ordered Ga0.5Al0.5Sb in C222 was studied in optB88-vdW, where its density of states within about 0.4 eV of the Fermi level equals 0.377 states/eV per atom. Within PBEsol+DMFT, the (001) surface of Ta5Nb2 in I4/mmm (11.5 Å film) is found to have a largest lasting moment of a d shell in the paramagnet of 0.201 μB, a largest instantaneous moment of a d shell of 1.814 μB and a mass enhancement of the quasiparticles of 1.068. Within HISS, V(Co)⁰ in Co2YP2 in P-3m1 (simulation box of 30 atoms) is found to have a density of states within about 0.4 eV of the Fermi level of 0.420 states/eV per atom. AgIn2PSe2 in I-4m2 was studied in MS1 (remark: doubtful: it includes the strain energy of another functional's geometry), where its formation energy equals -0.34 eV per atom. ordered Ba0.25Ca0.75Se(110) in P4/mmm (9.2 Å thin film) was studied in DFT (PBEsol), where its electron affinity equals 2.47 eV. ordered Mg0.5Zn0.5Se in Cm was studied in mBEEF, where its calculated widest gap near the Fermi level equals 2.599 eV and its calculated gap between filled and empty levels equals 2.599 eV. Co3Si in Pm-3m was studied in DFT (r2SCAN), where its formation energy equals -0.15 eV per atom. Within DFT (PBEsol), BaGe2 in P4332 is found to have a formation energy of -0.53 eV per atom. Within DFT (PBEsol), Ga(B) in Ni2B in I4/mcm (1 out of 8) is found to have a density of states within about 0.4 eV of the Fermi level of 0.690 states/eV per atom. Mg substituting for Sr in BaSr2Sc2O6 in I4/mmm (1 in 6) was studied in r²SCAN+D3(BJ), where its calculated widest gap near the Fermi level equals 2.403 eV and its calculated gap between filled and empty levels equals 2.403 eV. Within r²SCAN+rVV10, SnNiSb(100) in Pmn21 (10.3 Å thin film) is found to have a density of states within about 0.2 eV of the Fermi level of 0.518 states/eV per atom. A neutral Au-on-La antisite in LaCuAuGe2 in I-4m2 (25-atom cell, from the pure elements) was studied in DFT (PBEsol), where its formation energy equals 4.55 eV. Sn2Ti6ZrSi2 in R3m was studied in OFR2, where its formation energy equals -0.49 eV per atom. AgW in Cmme was studied in hybrid DFT (HSE06) (remark: doubtful: it includes the strain energy of another functional's geometry), where its formation energy equals 0.40 eV per atom. Within DFT (PBEsol), IrTiO4(100) in Pmn21 (9.2 Å thin film) is found to have a work function of 5.24 eV. Within DFT (LDA), AlSiS3 in P-31m is found to have a volume of 18.6 Å³ per atom.